Computed values

r2SCAN+D4 predicts that Cu₂SrO₃(100) surface (Pmmn) (8.0 Å thin film) has an ionisation energy of 4.29 eV.

DFT (PBEsol) gives CdSiCS(11-20) surface (P3m1) (8.3 Å thin film) an electron affinity of 4.04 eV.

DFT (PBE) predicts that ordered Cd₀.₇₅Hg₀.₂₅Te (P-43m) has an E_form of -0.38 eV atom⁻¹.

DFT (PBE) predicts that Cs5Sr2Bi2Sb (I4mm) has an ω_max(Γ) of the simulation cell of 107.6 cm^-1 and a ΔE_mix vs. I4/mmm Cs₅Sr₂Sb₃ and I4/mmm Cs₅Sr₂Bi₃ of -3.969 meV/atom.

DFT-LDA gives ordered In₀.₅Ga₀.₅Sb(11-20) surface (P3m1) (6.7 Å thin film) an ionisation energy of 4.99 eV.

DFT (PBEsol) predicts that PdPtSi(100) surface (I-4m2) (4.0 Å thin film) has an average nearest-neighbour interatomic distance of 2.402 Å, a slab thickness between the outermost nuclei of 2.117 Å and a smallest interatomic separation of 2.384 Å.

DFT (PBEsol) gives a neutral missing germanium atom (v_Ge) in pyrite-type germanium oxide (24-atom simulation cell) a net magnetic moment of the simulation cell (spin only) of 4 μ_B and a maximum spin magnetic moment on a single atom of 0.445 μ_B.

DFT-LDA predicts that InCuAuCo(110) surface (F-43m) (6.4 Å thin film) has an average DOS within approximately ±0.2 eV of the Fermi level of 1.033 states/eV per atom.

MEAM (force field) predicts that the (111) surface of Co3Pt (Pm-3m) (4.2 Å film) has a surface energy of 1.94 J/m².

DFT (PBEsol) gives ZnHgSeTe(11-20) surface (R3m) (4.3 Å thin film) a surface energy of 0.22 J/m².

DFT (PBE) predicts that a (001) slab of ferruccite (sodium fluoborate) (Cmcm) (10.4 Å thin film) has an electron affinity of 1.73 eV.

DFT (PBEsol) gives ordered GaP₀.₄As₀.₆(010) surface (Cm) (7.9 Å thin film) a surface energy of 0.74 J/m².

DFT (PBE) gives AlInO₃(100) surface (C2/m) (18.9 Å thin film) (remark: doubtful: it includes the strain energy of another functional's geometry) a surface energy of 0.37 J/m².

DFT (r2SCAN) predicts that Cd₄SrBaP₄ (C2/m) has a unit cell dimension a of 16.74 Å, a unit cell dimension b of 4.394 Å and a unit-cell parameter c of 7.603 Å.

DFT (PBE) gives FeMnNi₂(110) surface (P4/mmm) (7.4 Å thin film) (remark: doubtful) a total magnetic moment per atom of 1.97 μ_B/atom.

DFT (r2SCAN) predicts that a germanium-on-silicon substitution (Ge_Si) in sillimanite (Al₂SiO₅) (1/4 substitution) (remark: doubtful) has a ΔE_sub of 3.90 eV.